Calculated properties

Formula	Symmetry	Case	Method	Remark	Result
tetragonal CaSi2	-	-	LAK	-	DOS within ~0.2 eV of EF 0.243 states/eV per atom
PdCuSn2	Pnnm, orthorhombic	-	PBE	-	DOS within ~0.2 eV of EF 0.375 states/eV per atom
WRuO4	Cmmm	+1% biaxial strain in the (010) plane	PBE	-	DOS within ~0.2 eV of EF 0.487 states/eV per atom; strain energy Es 4.401 meV/atom; average in-plane stress (tensile positive) 5.874 GPa
K	R-3m, rhombohedral	-	LDA (VWN)	doubtful: the k-mesh, or the interpolation on it, may be too coarse	DOS within ~0.2 eV of EF 0.798 states/eV per atom; mean Fermi velocity ⟨vF⟩ 7.208 10⁵ m/s
VMoN2	P4/mmm, tetragonal	-	WC	-	DOS within ~0.2 eV of EF 0.821 states/eV per atom; mean Fermi velocity ⟨vF⟩ 3.835 10⁵ m/s; spin polarization near EF 11.61 %
A15 Mo3Ga	Pm-3n	+1.5% uniaxial strain along [001], other dimensions held	PBE	-	DOS within ~0.2 eV of EF 0.470 states/eV per atom; strain energy Es 4.091 meV/atom; axial stress under uniaxial loading (tensile positive) 6.002 GPa
B1 HfN	-	at 10 GPa	PBE	-	DOS within ~0.2 eV of EF 0.301 states/eV per atom; mean Fermi velocity ⟨vF⟩ 10.93 10⁵ m/s
NbNiGe2Si2	F222, orthorhombic	-	r2SCAN	-	DOS within ~0.2 eV of EF 0.604 states/eV per atom
GeY2O4	I4/mmm	-	LDA	-	DOS within ~0.2 eV of EF 0.271 states/eV per atom
LaOs3Si2	P6/mmm, hexagonal	-	PBE	doubtful	DOS within ~0.2 eV of EF 0.907 states/eV per atom
CGeSi4	Imm2	-1.5% uniaxial strain along [100]	GFN1-xTB (tight binding)	-	DOS within ~0.2 eV of EF 0.048 states/eV per atom; strain energy Es 2.135 meV/atom; axial stress under uniaxial loading (tensile positive) -2.440 GPa
Nb2CN	Pmmn	+1% uniaxial strain along [001]	PBEsol	-	DOS within ~0.2 eV of EF 0.418 states/eV per atom; strain energy Es 1.177 meV/atom; axial stress under uniaxial loading (tensile positive) 3.824 GPa
MoSbI	P-6m2, hexagonal	lattice parameters set to MoAsI values	r2SCAN	-	DOS within ~0.2 eV of EF 0.862 states/eV per atom
PtMoTe4	P-6m2, hexagonal	-	LDA	-	DOS within ~0.2 eV of EF 0.456 states/eV per atom
B3InP4	P-4m2, tetragonal	-	PBEsol	-	DOS within ~0.2 eV of EF 0.096 states/eV per atom; shear modulus (VRH average) 82.23 GPa; E_VRH 203.7 GPa; elastic stiffness coefficient c11 233.9 GPa; elastic stiffness coefficient c12 66.93 GPa; elastic stiffness coefficient c13 78.40 GPa
CaWO3	Pm-3m	at 6 GPa	PBEsol	-	DOS within ~0.2 eV of EF 0.308 states/eV per atom
ScZn3B	Pm-3m, cubic	-	PBEsol	-	DOS within ~0.2 eV of EF 0.589 states/eV per atom
Li2LuIn	Fm-3m, cubic	-	PBEsol+D3(BJ)	-	DOS within ~0.2 eV of EF 0.184 states/eV per atom; mean Fermi velocity ⟨vF⟩ 3.900 10⁵ m/s
FePtPdNi	Pmmm	at 8 GPa	WC	-	DOS within ~0.2 eV of EF 0.788 states/eV per atom; mean Fermi velocity ⟨vF⟩ 3.181 10⁵ m/s; spin polarization near EF -55.50 %; maximum atom-resolved spin moment 3.129 μB
SnZnTe2	I4/mcm, tetragonal	-	LDA	-	DOS within ~0.2 eV of EF 0.456 states/eV per atom
Sr2TiNbO6	I4/m	-3% biaxial strain in the (001) plane	r2SCAN+rVV10	-	DOS within ~0.2 eV of EF 0.217 states/eV per atom
ordered Hf0.25Zr0.5Ti0.25N	Pmm2, orthorhombic	[100] axis strained uniaxially by +1%	PBE	-	DOS within ~0.2 eV of EF 0.293 states/eV per atom; strain energy Es 1.426 meV/atom; axial stress under uniaxial loading (tensile positive) 4.096 GPa
TaC	P63/mmc	started as NiAs type	PBE	-	DOS within ~0.2 eV of EF 0.418 states/eV per atom; mean Fermi velocity ⟨vF⟩ 4.705 10⁵ m/s; relative total energy (P-62m phase taken as zero) -150.7 meV/atom
BaIrAgIn2	I4mm, tetragonal	[110] axis strained uniaxially by +1%	PBEsol	-	DOS within ~0.2 eV of EF 0.584 states/eV per atom; strain energy Es 0.222 meV/atom; axial stress under uniaxial loading (tensile positive) 0.366 GPa